With ωB97M-V/SMD//B3LYP-D4, we obtain for TS4 for the aqueous cleavage of the Si-N bond in the SiF3-NHSiH3 cluster model of silicon nitride by HF2⁻ (4 further explicit waters, etchant at 1 mol/L, associative path; at this point: Si-N breaks and H transfer) a Si-N WBO (bond to leaving group) of 0.04, an intrinsic atomic orbital partial charge on the central silicon atom of 2.04 e and a q_IAO(leaving N) of -1.02 e.
Calculations on the V_N + 2F defect close to the SiO2/GaN(1-100) interface (located in GaN, interface 1 at a distance of 0.5 Å) with r2SCAN meta-GGA (remark: one site in one model; the defect moves or rebonds away from this site; includes a wider rearrangement of the stack; not checked against measurements) yield a binding energy vs. 2 free F atoms (bound if > 0), Fermi energy at the valence-band maximum of GaN of 8.08 eV.
Calculations on an O atom (bonded to 2 In and 1 Zn; 2.90 Å from the defect) at an O vacancy (charge 0; the missing O was bonded to 3 In and 1 Zn; nearest metals Zn at 1.7 Å, In at 2.0 Å, In at 2.2 Å, In at 2.8 Å and Zn at 3.0 Å) in amorphous In-Ga-Zn oxide (In:Ga:Zn = 5:1:3) with LAK on r2SCAN geometries (remark: such values missed their lab check; a learned potential made the glass; it may ionize in a larger cell) yield a C_Q(¹⁷O) of 4.45 MHz.
Calculations on gaseous RuO2(OH)2 (name: dihydroxodioxoruthenium) with binary-encounter-Bethe (BEB) theory on G0W0 levels//ωB97X-D3(BJ) (remark: not checked against measurements) yield an electron-impact ionization rate constant (Maxwellian EEDF, Te = 2 eV) of 1.4e-16 m³/s, an electron-impact ionization rate constant (Maxwellian EEDF, Te = 3 eV) of 1.4e-15 m³/s, an electron-impact ionization rate constant (Maxwellian EEDF, Te = 5 eV) of 1.1e-14 m³/s and an electron-impact ionization rate constant (Maxwellian EEDF, Te = 10 eV) of 6.7e-14 m³/s.
Calculations on the band of the symmetric N-H stretch of weakly hydrogen-bonded NH2 bonded to Si (3 modes per cell) at the reacting site before the step N-H* + Mo(NtBu)2(NMe2)2 → N-Mo(NtBu)2(NMe2)* + HNMe2 on (0001) surface of β-Si3N4 bearing 6.0 NH2 and 6.0 NH per square nanometer (lateral cell size 1.5 nm²) with r2SCAN+rVV10 (remark: not checked against measurements) yield an IR intensity per cell with the field normal to the surface of 0.0 km/mol.
Calculations on the band of the C-C stretch of CH3 bonded to C (2 modes per cell) at the reacting site after the step O-H* + AlEt3 → O-AlEt2* + C2H6 on hydroxylated m-HfO2(-111) surface (OH coverage: 2.3 nm⁻² terminal, 2.3 nm⁻² bridging) (lateral cell size 1.3 nm²) with rev-vdW-DF2 (remark: not checked against measurements; the product may have lower forms) yield an IR intensity per cell with the field normal to the surface of 2.9 km/mol.
With r2SCAN meta-GGA, we obtain for an O atom (bonded to 1 In and 3 Zn; 2.82 Å from the defect) at an O vacancy holding one H (charge +1; as H on metal; the missing O was bonded to 3 In; nearest metals In at 2.0 Å, In at 2.0 Å, In at 2.2 Å, Zn at 3.3 Å and In at 3.6 Å) in amorphous In-Zn-O with In:Zn = 5:1 (remark: not checked against measurements; a learned potential made the glass; without the cell's charged background, about 0.2 eV higher per unit of positive charge; with the core hole its sign may differ) an initial-state O 1s binding energy relative to the average for oxygen in the defect-free film of 0.01 eV and a defect-induced initial-state shift in the O 1s binding energy of the same atom of 0.20 eV.
With r2SCAN on HSE06 geometries, we obtain for a defect pair of a magnesium-for-boron substitution and a magnesium-for-boron substitution in c-BN (charge 0, spin 1, about C2v symmetry, nucleus: B with 4 N at 1.50 to 1.63 Å, 3.44 Å from the atom with the most spin, mean of 2 alike) (remark: probably depends on the cell's size; in a test radical the isotropic part was over 25% off the all-electron value) a ¹¹B isotropic HFCC of -5.42 MHz and a dipolar hyperfine coupling T of ¹¹B (A∥ = a_iso + 2T) of 0.34 MHz.
Calculations on an O atom (neighbours Ga at 1.84 Å (which has 4 O), Ga at 1.86 Å (4 O), Ga at 2.00 Å (4 O); 3.69 Å from the defect) at interstitial H (charge -1; as H on metal; nearest metals Ga at 1.7 Å, Zn at 1.8 Å, Ga at 2.7 Å, Ga at 3.1 Å and In at 3.2 Å) in amorphous In-Ga-Zn-O (In:Ga:Zn = 2:3:1) with r2SCAN meta-GGA (remark: such values missed their lab check; a learned potential made the glass; usually not the lowest form at this charge) yield a C_Q(¹⁷O) of 4.83 MHz and a ηQ of 0.68.
Calculations on the reaction Cr* + F* + Hacac(g) → Cr(acac)* + HF(g) at a top Cr atom (originally bonded to 5 F) on CrF3(01-12) slab at its fivefold-coordinated site (lateral cell area of 1.27 nm²) with RPBE//r2SCAN+rVV10 (remark: not checked against measurements) yield a reaction energy of the ligand's uptake of -0.05 eV.
Calculations on C on O's site next to C on O's site in HfZrO4 in Pc (polar orthorhombic phase, Hf and Zr in alternate (001) planes, charge +1, spin 1/2, on the O site with 2 Hf and 2 Zr at a mean 2.19 Å and the O site with 2 Hf and 2 Zr at a mean 2.19 Å, about C1 symmetry, nucleus: Hf with 6 O at 2.03 to 2.26 Å and 1 C at 2.43 Å, 2.43 Å from the atom with the most spin) with PBEsol on HSE06 geometries (remark: hardly checked against measurements for such a metal; this charge is never the stable one; the isotropic part lacks core polarization) yield a ¹⁷⁷Hf Fermi contact hyperfine interaction of -8.35 MHz and a ¹⁷⁷Hf dipolar HFC A_dip (A∥ = A_iso + 2A_dip) of -0.48 MHz.
Calculations on Si dangling bond with two Si and one O back bonds near the Si(001)/HfSiO4 interface (0.7 Å into the Si from interface 1, the upper (001) face of Si against HfSiO4, total charge 0, reaction: Si• + H2O → Si-OH + H) with HISS (remark: one path at one site in one model; the start was held apart, and is no minimum; the released atom ends up bonded, not free; the path dips below its start; not checked against measurements) yield an EIS relative to neutral DB + H2O(g) of 0.29 eV.
With HSE06 hybrid DFT, we obtain for a Ge atom (bonded to 4 O at 1.71 to 1.85 Å; 2.3 Å from the defect's centre; 3.3 Å into the amorphous GeO2 from the interface) at interstitial H (charge +1; 1.7 Å into the amorphous GeO2 from the interface) in a stack of GeO2 on Ge(001) (remark: one small model of the interface) a net charge on Ge from ground-state IAO population analysis of 1.67 e.
Calculations on the nearest metal to an H on metal at an O vacancy holding two H (charge 0) in amorphous In-Ga-Zn-O (In:Ga:Zn = 1:3:2) with HSE06 ΔSCF on r2SCAN geometries (remark: not checked against measurements; a learned potential made the glass) yield an avg. ΔBE(Zn 2p) (4 Zn sites, vs. mean Zn BE of the defect-free film) of 0.26 eV, a Zn 2p BE shift vs. the defect-free film's Zn mean (lowest of 4 Zn sites) of -0.04 eV, a Zn 2p core-level binding energy shift relative to the Zn average in the defect-free film (maximum over 4 sites where the atom is Zn) of 0.67 eV and a 1σ width of the Zn 2p core-level shift (CLS) distribution for the 4 sites where that species is Zn of 0.30 eV.
With DFT (PBEsol), we obtain for Cu grain-boundary diffusion in fcc Ir along the Σ5 (210)[001] symmetric tilt boundary (remark: the same calculation in r2SCAN missed its lab check) an energy of the segregated solute minus that at its most stable site in bulk Ir of -0.20 eV.
Calculations on the protonolysis reaction W(CH3)6(g) + HBr(g) → W(CH3)5Br(g) + CH4(g) with transition-state theory with Eckart tunneling on ωB97M-V//ωB97X-D3(BJ) (remark: this method missed its lab check on rates) yield a log₁₀[k∞(100 °C)/(cm³ molec⁻¹ s⁻¹)] of -19.3, a log₁₀[k∞(200 °C)/(cm³ molec⁻¹ s⁻¹)] of -18.3, a log₁₀[k∞(300 °C)/(cm³ molec⁻¹ s⁻¹)] of -17.5 and a log₁₀[k∞(400 °C)/(cm³ molec⁻¹ s⁻¹)] of -17.0.
Calculations on a defect pair of an aluminum-for-silicon substitution and a potassium interstitial in alpha-quartz SiO2 (C1 geometry, q = 0) with r2SCAN meta-GGA yield a mean separation of the defect's aluminum atom from 3 neighbouring oxygen atoms of 1.726 Å and a total magnetic moment (spin contribution) of 0 μB.
Calculations on the reaction Hf(CH3O)(MeCp)2N* → Hf(CH3O)(MeCp)2* + N* on Hf/N-terminated HfN(100) with optB88-vdW//rev-vdW-DF2 (remark: this method puts whole depositions too far uphill) yield a ΔEr (each adsorbed species calculated separately) of 2.25 eV.
With r2SCAN meta-GGA, we obtain for an In atom (bonded to 5 O at 2.07 to 2.28 Å) in amorphous In-Zn-O with In:Zn = 2:1 (pristine, quenched model 6) (remark: such values missed their lab check, which had only other elements; a learned potential made the glass) a C_Q (e²qQ/h) of ¹¹⁵In of -228 MHz and a ηQ of 0.69.
With r2SCAN-D4//ωB97X-D3(BJ), we obtain for the gas-phase dissociative ionization e⁻ + Ru(NMe2)2 → Ru(NMe2) + NMe2⁺ (rearranged) + 2 e⁻ (remark: not checked against measurements) an Eth (thermochemical, 0 K) of 8.91 eV.
Calculations on a Zn atom (bonded to 4 O; 3.65 Å from the defect) at an O vacancy (charge +2; the missing O was bonded to 3 In and 1 Ga; nearest metals In at 2.0 Å, In at 2.2 Å, Ga at 2.4 Å, In at 2.8 Å and Zn at 3.6 Å) in amorphous InGaZnO4 with a low mass density of 4.75 g cm⁻³ with r2SCAN meta-GGA (remark: not checked against measurements; a learned potential made the glass; includes a lasting rearrangement of the glass; without the cell's charged background, about 0.2 eV higher per unit of positive charge; with the core hole its sign may differ) yield an initial-state Zn 1s binding energy relative to the average for zinc in the defect-free film of 0.29 eV and a defect-induced initial-state shift in the Zn 1s binding energy of the same atom of -0.01 eV.
With r2SCAN on r2SCAN+rVV10 geometries, we obtain for an N atom (bonded to 3 C and Al) of intact adsorbed AlH3(NMe3) on hydroxylated (0001) surface of α-Al2O3 with a bridging OH density of 15.3 nm⁻² (coverage = 0.73/nm2) a ground-state Bader charge of N of -1.23 e, a Bader atomic charge q(N) in the core-hole final state, hole charge counted of -1.20 e and a screening electrons gained by the adsorbate with the core hole (Bader count, which overstates charge transfer) of 0.09.
Calculations on vanadium (V, which isn't a vacancy) on Al's site in wurtzite AlN in P63mc (charge -1, spin 3/2, about C1 symmetry, nucleus: Al with 4 N at 1.86 to 1.91 Å, 3.03 Å from the atom with the most spin) with HSE06 hybrid DFT (remark: the isotropic part lacks core polarization) yield an aluminum-27 A-tensor principal value closest to zero of 3.89 MHz, a ²⁷Al principal hyperfine constant Aii (middle in magnitude) of 4.22 MHz and an aluminum-27 A-tensor principal value with the largest magnitude of 6.03 MHz.
With a collision-limit estimate on CCSD(T)//PBE0-D3(BJ), we obtain for the gas-phase reaction Zr(SiMe3)(OMe)3 → Zr(OMe)3 + SiMe3 (remark: not checked against measurements) a log10 of an upper bound on the high-pressure rate constant in s⁻¹ at 400 °C of 0.0.